Calculated properties

Within vdW-DF-cx, tetragonal Th2AlH4 in I4/mcm is found to have an electronic DOS in a window of about ±0.4 eV centered on the Fermi energy of 0.297 states/eV per atom.